HISS run on Zr2CoNiBi2 [P-4m2, No. 115] finished: volume = 19.4 Å³/atom
r²SCAN run on ordered W0.6Mo0.4 [R-3m, No. 166] finished: volume = 15.9 Å³/atom
r²SCAN run on Ti5NbIr6 [Immm] finished: volume = 15.0 Å³/atom
GGA-PBEsol run on CeNi2As2 [P4/nmm] finished: volume = 15.9 Å³/atom
MACE-MPA-0 (machine-learned potential) run on SrNi2In2 [C2/m, No. 12] finished: volume = 22.3 Å³/atom
LDA run on Ti2Rh2AsP [P-4m2] finished: volume = 15.6 Å³/atom
EAM (force field) run on Ag2Cu3 [P4/mmm, No. 123] finished: volume = 13.9 Å³/atom
r2SCAN+D3(BJ) run on HfTi2TaS2Te5Se [Pm, No. 6] finished: volume = 25.8 Å³/atom
r²SCAN run on Sc2NbSi2 [P4/mbm, No. 127] finished: volume = 18.0 Å³/atom
PET-OMat-S (machine-learned potential) run on HfTa5Mn6 [Cmmm] finished: volume = 14.5 Å³/atom
r²SCAN run on BaY2Ag3 [P4/mmm, No. 123] finished: volume = 26.6 Å³/atom
MACE-MPA-0 (machine-learned potential) run on AlInB4N2Sb4 [Cm, No. 8] finished: volume = 17.5 Å³/atom